Simulation summary

With r2SCAN molecular dynamics, we obtain for the recoil ejection of H from the surface of Ge(100)-(2×1):SH,H (one SH and one H per dimer, same-side SH ordering along the row) (H recoil perpendicular to and away from the surface, site 0.89 Å below the outermost atom, 1 H–Ge surface bond, cell area 1.28 nm², 0 K) (remark: not checked against measurements) an outward kinetic energy of escaped hydrogen (estimated, 3.314 eV recoil) of 0.08 eV and an outward kinetic energy of escaped hydrogen (estimated, 4.72 eV recoil) of 1.52 eV.
Calculations on the recoil ejection of H from the surface of H/Si(100) at a coverage of 5.1 nm⁻² (substrate initially bare with p(2×2) buckled dimers) (momentum imparted along the outward normal to the topmost atom, H, held to the surface by 1 H-Si bond, 1.18 nm² surface cell at 0 K) with r2SCAN molecular dynamics (remark: not checked against measurements) yield an outward kinetic energy of escaped hydrogen (estimated, 3.707 eV recoil) of 0.09 eV and an outward kinetic energy of escaped hydrogen (estimated, 5.208 eV recoil) of 1.64 eV.
Calculations on the recoil ejection of H from the surface of H:Si0.5Ge0.5(100)-2×1 with one terminal H on each of the two atoms of every dimer (H recoil perpendicular to and away from the surface, site 0.08 Å below the outermost atom, 1 H–Si surface bond, cell area 1.22 nm², 0 K) with r2SCAN molecular dynamics (remark: not checked against measurements) yield an outward kinetic energy of escaped hydrogen (estimated, 3.707 eV recoil) of 0.09 eV and an outward kinetic energy of escaped hydrogen (estimated, 5.213 eV recoil) of 1.65 eV.